Computed values

Formula	Case	Method	Remark	Result
silanol-terminated SiO₂ (α-cristobalite, (101) face) with 4.9 single ≡Si–OH sites per nm²	C atom (in CH6AlN2; bonded to 3 H and Al) of the adsorbed product of the step O-AlMe2* + N2H4 → O-AlMe(NHNH2)* + CH4 (earlier: AlMe3 monomer binds at O-H and loses Me as CH4), coverage 0.61 per nm²	r²SCAN ΔSCF on r²SCAN+rVV10 geometries	not checked against measurements; the product may have lower forms	C 1s binding energy shift relative to C bonded to 3 H and Al in gas-phase trimethylaluminum -0.13 eV; initial-state term of the carbon 1s core-level shift (CLS), taking carbon bonded to 3 H and Al in an isolated Al(CH₃)₃ molecule as zero 0.39 eV; screening contribution to the C 1s CLS relative to gas-phase trimethylaluminum (C bonded to 3 H and Al) -0.52 eV
OH-terminated amorphous Al₂O₃ (7.2 OH nm⁻²)	C atom (in C2H6In; bonded to 3 H and In; C-In 2.14 Å) of the adsorbed product of the step O-H* + InMe3 → O-InMe2* + CH4, coverage 0.90 per nm²	r²SCAN ΔSCF on r²SCAN+rVV10 geometries	not checked against measurements; one small patch, and a learned potential made the glass; the surface is metastable, as it has a lower form; the product may have lower forms	ΔBE(C 1s) vs. C bonded to 3 H and In in InMe3(g) -0.53 eV; initial-state part of the C 1s shift relative to C bonded to 3 H and In in gaseous InMe3 0.39 eV; relaxation contribution to the C 1s BE shift relative to C bonded to 3 H and In in the free InMe3 molecule -0.92 eV